r²SCAN gives AuPd4Ba7 (space group Cm, #8) an average partial charge on barium by Bader partitioning of 1.09 e, an average partial charge on palladium by Bader partitioning of -1.56 e and an average partial charge on gold by Bader partitioning of -1.40 e.